tetragonal CuBiO2 (space group P4mm, no. 99)
functional: PBE
volume: 14.6 A^3/atom

WTaSe2Te2, 2D sheet
functional: RPBE
mean density of states in a window of roughly ±0.2 eV centred on EF: 0.385 states/eV per atom

WMo3S5Se3 (space group Pm), +3% uniaxial strain along [010]
functional: PBE+D3(BJ)
total energy per atom referenced to zero strain: 9.512 meV per atom
applied uniaxial stress (σ > 0 for tension): 5.391 GPa

orthorhombic TaWN2 (space group Imm2, no. 44)
functional: LAK
mean density of states in a window of roughly ±0.2 eV centred on EF: 0.342 states/eV per atom
average electron speed at the Fermi level: 5.381 10⁵ m/s